Simulation summary

DFT-HSE06 gives GaAl3Sb2As2 [Amm2] (remark: doubtful: it includes the strain energy of another functional's geometry) a mixing enthalpy with respect to Amm2 GaAl3As4 and Amm2 GaAl3Sb4 of 35.42 meV/atom.

r2SCAN+D3(BJ) gives GaAl3SbAs3 [Amm2] (remark: doubtful: it includes the strain energy of another functional's geometry) a mixing enthalpy with respect to Amm2 GaAl3As4 and Amm2 GaAl3Sb4 of 44.23 meV/atom.